[PBEsol on HSE06 geometries] 4H-carborundum, F-Cl pair (Fᵢ–Cl_C), 4H polytype, charge -1, spin 1/2, on the hexagonal site of C, about C1 symmetry, nucleus: C with 4 Si at 1.88 to 1.90 Å, 4.4 Å from the atom with the most spin: isotropic HFCC for ¹³C = 14.8 MHz, dipolar ¹³C hyperfine coupling constant T (A∥ = a_iso + 2T) = 1.43 MHz, spin-up minus spin-down electron count in the atom's Voronoi cell = 0.014 electrons
[rev-vdW-DF2] clean Ru(0001), band of the symmetric Ru-C stretch of CH2 bonded to C and three Ru (mixed with the skeletal bend at Ru bonded to C and 9 Ru; one mode per cell) at the reacting site after the step ZnEt2 → ZnEt* + Et*, 1.0 nm² per periodic cell (remark: such values missed their lab check in r2SCAN+rVV10; the product may have lower forms): ν̃_harm = 354 cm⁻¹
[PBEsol on r²SCAN geometries] Ta2C in P-3m1, Fe migration by the vacancy mechanism, on Ta's site, paired with a vacancy of Ta: local magnetic moment on Fe in the transition state = 1.25 μB
[optB88-vdW//rev-vdW-DF2] the reaction RuH2* → RuH* + H* on Al/Ru-terminated RuAl(110) (remark: the same calculation in rev-vdW-DF2 missed its lab check): barrier height from the adsorbed reactant to the transition state = 0.26 eV
[HSE06 on r²SCAN geometries] amorphous InZnO_x (In/Zn = 1/2), O atom (bonded to 2 In and 1 Zn; to 3 In and 1 Zn without the defect; 3.18 Å from the defect) at interstitial H (charge -1; as a hydroxyl; nearest metals Zn at 2.4 Å, Zn at 2.5 Å, In at 2.9 Å, Zn at 3.0 Å and In at 3.1 Å) (remark: such values missed their lab check; a learned potential made the glass; it may ionize in a larger cell; metals trap two of the electrons, and in HSE06 such forms are almost never as stable as charge +1; includes a lasting rearrangement of the glass): electric quadrupole coupling constant C_Q of the O-17 nucleus = 2.71 MHz
[RPBE] a single Cr adatom at a B step (with a triangular microfacet) of Hf(0001): E_step − E_terrace (adatom at the lower step edge) = -0.467 eV
[HSE06 on r²SCAN geometries] amorphous InZnO_x (In/Zn = 2/1), O atom (bonded to 2 In and 1 Zn; 2.77 Å from the defect) at interstitial H (charge -1; as a hydroxyl; nearest metals Zn at 2.4 Å, Zn at 2.5 Å, In at 2.7 Å, In at 2.8 Å and In at 3.0 Å) (remark: such values missed their lab check; a learned potential made the glass; metals trap two of the electrons, and in HSE06 such forms are almost never as stable as charge +1; includes a lasting rearrangement of the glass; the sign means little, as η is near 1): electric quadrupole coupling constant C_Q of the O-17 nucleus = -3.00 MHz
[DFT-PBEsol] (101̄0) surface of β-Si₃N₄ bearing 4.5 NH₂ and 4.5 NH per square nanometer, band of the C-H stretch of CH3 bonded to N (the higher in wavenumber of 2 such; one mode per cell) at the reacting site after the step N-H* + Hf(NMe2)4 → N-Hf(NMe2)3* + HNMe2, 1.3 nm² per periodic cell (remark: the product may have lower forms): mean length of the bonds involved in the stretch = 1.106 angstrom
[HSE06+D3(BJ)] Mo at the Si site near the interface of a-SiO₂ on ML MoS₂, 4-coordinated site (all O) in amorphous SiO₂, 3.1 Å away from interface 2 (remark: one site in one model; includes a wider rearrangement of the stack; this method missed its lab check): energy separation from the monolayer MoS₂ VBM up to the (+1/0) transition level = 0.40 eV, (+1/0) thermodynamic charge transition level referenced to the conduction-band minimum of monolayer MoS₂, positive downward = 1.72 eV, E_t − E_v (+1/0), a-SiO₂ = 3.15 eV, depth of the (+1/0) defect level below the conduction band edge of amorphous SiO₂ = 4.32 eV
[RPBE ΔSCF on r²SCAN+rVV10 geometries] clean Cu(111), surface Cu atom (bonded to H and 9 Cu, and to Si of the adsorbate; 0.1 Å above the adsorbate-free surface's top heavy atom) beside the adsorbed product of the step SiH3(NiPr2) → SiH3* + NiPr2*, surface coverage 1.14 nm⁻² (remark: its lab check passed, but had no case like this; the product may have lower forms): Cu 2p3/2 binding energy (referenced to the Fermi level, calibrated to one measured line) = 932.97 eV, Cu 2p3/2 core-level shift with respect to the substrate line = 0.16 eV
[DFT-PBEsol] individual P atom on the (100) surface of Ag (remark: not checked against measurements): ΔE_ads from the free atom (negative = exothermic) = -4.030 eV
[TASK on r²SCAN+rVV10 geometries] (001)-oriented polar orthorhombic Hf₀.₅Zr₀.₅O₂ (space group Pca2_1) between short-circuited (110)-oriented molybdenum electrodes, 8 cation planes thick, ordered alloy, bcc Mo strained to fit the film, abrupt single-domain model, polarization counted from cubic fluorite, with 1/2 O removed for each outermost cation at its top interface, polarized toward the top interface (remark: not checked against measurements): normal component of the electric field within the film (negative if directed against the polarisation) = -3.2 MV/cm